r²SCAN+rVV10 run on 2H-MoSe2 (P63/mmc) with I on 2.08% of the Se sites (6.7×10²⁰ cm⁻³), bulk layered crystal, periodic array of neutral dopants, at the undoped r2SCAN+rVV10 lattice, site symmetry 3m (remark: not checked against measurements) finished: mean I nearest-neighbour bond length = 2.754 angstrom, off-site displacement of the iodine atom = 0.27 angstrom, mean NN distance d_NN of the replaced atom (undoped host) = 2.530 angstrom